DFT results

Q: What does r2SCAN meta-GGA give for Ta3Fe2OsSb3 (I-4m2)?
A: The volume is 18.1 Å3/atom.

Task: estimate the r²SCAN+D4 result for P2Se2S (P1).
Answer: static k value 7.8

Q: What does r2SCAN meta-GGA give for Zr3Cd (P4/mmm) (no spin)?
A: The formation energy from the elements is -0.09 eV atom⁻¹.

Q: What does DFT-LDA give for Re3BeAlSi4 (Cm)?
A: The attenuation length at a wavelength of 30.4 nm from time-dependent DFT is 72.4 nm, the attenuation length at a wavelength of 58.4 nm from time-dependent DFT is 11.1 nm, the R(30.4 nm) from TDDFT is 0.35 % and the R(58.4 nm) from TDDFT is 41.5 %.

Q: What does r2SCAN meta-GGA give for CaNRh (P4_2/mmc, tetragonal)?
A: The r2SCAN electron-phonon resistivity at 300 K in the lowest-resistivity direction is 8.39 μΩ-cm, the resistivity anisotropy ρ_max/ρ_min (r2SCAN) is 5.68, the phonon-limited resistivity at 77 K from the Ziman formula (r2SCAN) is 1.86 μΩ-cm, the phonon-limited TCR at 300 K is 0.401 % per K, the electron transport lifetime τ_tr at 300 K (Drude model, r2SCAN) is 14.4 fs and the intraband plasma energy at the r2SCAN level is 5.42 eV.

Q: What does r2SCAN meta-GGA give for SrBr2O4 (Fddd) (gap: HSE06, wavelength: 589, thickness: 500)?
A: The calculated Kane parameter E_p for the transition across the lowest direct bandgap is 0.00 eV.

Q: What does r2SCAN meta-GGA give for AsCHfTa (P-3m1, trigonal)?
A: The density is 12.43 g/cm3, the decomposition energy (negative if stable) is 0 meV/atom, the E_coh is 7.12 eV atom⁻¹ and the D(E_F) is 0.15 per eV per atom.

Task: estimate the DFT (PBEsol) result for BaCaHf2O6 (P4_2mc, tetragonal).
Answer: static k value 34.9